{"compound": "amorphous Ga-Zn oxide (Ga:Zn = 2:1)", "system": "O atom (neighbours Ga at 1.89 Å (which has 4 O), Ga at 1.95 Å (5 O), Zn at 2.08 Å (4 O), Ga at 2.09 Å (4 O); 3.67 Å from the defect) at an O vacancy holding two H (charge 0; as two H on metals; the missing O was bonded to 2 Ga and 2 Zn; nearest metals Zn at 1.7 Å, Ga at 2.0 Å, Ga at 2.2 Å, Zn at 2.4 Å and Zn at 3.5 Å)", "method": "HSE06 ΔSCF on r2SCAN geometries", "remark": "not checked against measurements; a learned potential made the glass", "core-level O 1s binding-energy shift (relative to its element's mean in the defect-free film) [eV]": 0.28}
{"compound": "amorphous SiO2 capped with amorphous Al2O3", "system": "O atom (bonded to 1 H at 1.02 Å, 1 Si at 1.75 Å and 1 Al at 1.85 Å; bonded to the added H; 0.5 Å into the amorphous SiO2 from the interface) at interstitial H (charge +1; 0.1 Å into the amorphous Al2O3 from the interface) in a stack", "method": "r2SCAN ΔSCF on HSE06 geometries", "remark": "atoms' shifts narrowly missed their lab check; one small model of the interface; includes a wider rearrangement of the stack; includes this model's interface dipole", "core-level O 1s binding-energy shift (relative to the mean line inside the amorphous Al2O3 without the defect) [eV]": 2.58}
{"compound": "a-In-Zn-O (cation ratio In:Zn = 1:3)", "system": "O atom (neighbours Zn at 1.91 Å (which has 3 O), Zn at 1.98 Å (4 O), Zn at 2.10 Å (4 O), In at 2.36 Å (5 O); 2.61 Å from the defect) at an O vacancy (charge 0; the missing O was bonded to 2 In and 2 Zn; nearest metals Zn at 1.8 Å, In at 2.2 Å, In at 2.2 Å, Zn at 2.4 Å and Zn at 3.1 Å)", "method": "r2SCAN ΔSCF", "remark": "not checked against measurements; a learned potential made the glass; it may ionize in a larger cell", "core-level O 1s binding-energy shift (relative to its element's mean in the defect-free film) [eV]": 0.39}
{"compound": "non-crystalline In–Ga–Zn oxide with [In]:[Ga]:[Zn] = 1:3:6", "system": "O atom (of a hydroxyl; neighbours Zn at 1.96 Å (which has 4 O), Zn at 2.01 Å (4 O); H at 0.969 Å; 0.97 Å from the defect) at interstitial H (charge -1; as a hydroxyl; nearest metals Ga at 2.3 Å, Zn at 2.3 Å, Zn at 2.6 Å, Zn at 2.7 Å and Zn at 2.8 Å)", "method": "r2SCAN ΔSCF", "remark": "a learned potential made the glass; metals trap two of the electrons, and in HSE06 such forms are almost never as stable as charge +1; without the cell's charged background, about 0.2 eV higher per unit of positive charge", "core-level O 1s binding-energy shift (relative to its element's mean in the defect-free film) [eV]": 0.17}